DFT results

r2SCAN meta-GGA run on Y4SiPSe2 (space group P2/m, No. 10) finished: mean distance from Se to its 6 nearest neighbours = 2.962 Å